Computed values

K2SnF6 in P-3 by PBE -> electron effective mass 0.71 m_e
ordered Cs₀.₅Rb₀.₅Cl₀.₅I₀.₅ in P4mm, under biaxial strain of -3.6% in the (001) plane, other dimensions fixed by PBEsol -> lowest optical phonon at the zone centre (negative if imaginary) 21.53 cm⁻¹, mean electronic relative permittivity 2.713, long-wavelength refractive index (mean over directions) 1.647, birefringence (extraordinary less ordinary index) -0.024
Pt₅RuGe₂Si in Pm, (100)-plane biaxial strain: -1% by PBE -> density of states within about 0.2 eV of the Fermi level 0.555 states/eV per atom, energy relative to the unstrained cell 1.697 meV/atom, mean in-plane stress, positive in tension -1.487 GPa
ordered PtGe₀.₂₅Si₀.₇₅ in Pm, uniaxial strain ∥ [010]: -1% by PBE -> theoretical band gap 0.0 eV